First-principles data

Calculations on the transition state of the gas-phase ligand exchange SiH2(CH3)(N(CH3)2) + Al(CH3)3 → SiH(CH3)2(N(CH3)2) + AlH(CH3)2 (singlet reaction channel) with ωB97X-D3(BJ) yield an Al···H separation in the nascent bond of 1.68 Å and a MBO of the forming Al–H bond of 0.42.